Formula & Symmetry & System & Functional & Remark & Result \\
\hline
wurtzite AlN & P63mc & Au on Al's site, charge 0, spin 1, about C1 symmetry, nucleus: Al with 4 N at 1.86 to 1.89 Å, 3.25 Å from the atom with the most spin & DD-PBE0 on HSE06 geometries & - & aluminum-27 nuclear quadrupole coupling eQV_zz/h -2.70 MHz; local spin population from Voronoi analysis 0.001 electrons \\
theta-alumina & - & Si$_\text{Al}$–Mg$_\text{Al}$ pair, charge -1, spin 1/2, on the Al site with 4 O at a mean 1.77 Å and the Al site with 6 O at a mean 1.93 Å, about C1 symmetry, nucleus: Al with 6 O at 1.86 to 2.00 Å, 3.27 Å from the atom with the most spin & HSE06 & this charge is never the stable one & aluminum-27 nuclear quadrupole coupling eQV_zz/h 2.84 MHz; η 0.37; local spin population from Voronoi analysis 0.011 electrons; net s-electron spin within the atom's projector augmented-wave sphere 0.005 electrons; site-projected net spin of p character (PAW sphere) 0.004 electrons; d-orbital spin population in the atom's PAW sphere 0.001 electrons \\